DFT results

According to r2SCAN+rVV10, Y2Zn5Si [#11] has a shear modulus of 56 GPa and a Young's modulus of 138 GPa. At the r2SCAN+rVV10 level, CdAsP [#33] shows a bulk modulus of 58 GPa. At the r²SCAN level, the (112) surface of MnCoAl5 [P4/mmm] shows a surface energy of 1.38 J/m². According to the study of doping limits (r2SCAN+rVV10, against HSE06's band edges), Sm2Se2S [#62] has a p-type doping limit above the valence-band top of 0.08 eV and a n-type doping limit below the conduction-band bottom of -1.54 eV. According to r²SCAN, the (20-21) face of SrZn2N2 [#164] has a surface energy of 0.84 J/m². At the r²SCAN level, ordered Cu2Se2.5S0.5 [#59] shows a formation energy of -0.11 eV per atom. According to r²SCAN, the (011) surface of Hf3Ag4Ga4 [Immm] has a work function of 3.76 eV. According to r²SCAN, an O interstitial in Sr2Pt4Si2As [#119] (remark: with the framework broken) has a binding energy of one added O atom of 2.49 eV. According to HSE06, SnHPO3 (stannous phosphite) [#14] has a calculated band gap of 4.38 eV. At the r²SCAN level, La3NiZn3 [Imm2] shows a calculated band gap of 0.00 eV. According to r2SCAN+rVV10, CuInSnS4 [#82] has a density of 4.36 g/cm³, an energy above competing phases of 65 meV/atom and a cohesive energy of 3.77 eV/atom. Experimentally, CuInSnS4 (cubic, Fd-3m) has a density of 4.906 g/cm³ (calculated from X-ray cell). At the r²SCAN level, Y2Pt3Al5 [#72] shows a volume of 18.4 Å³ per atom.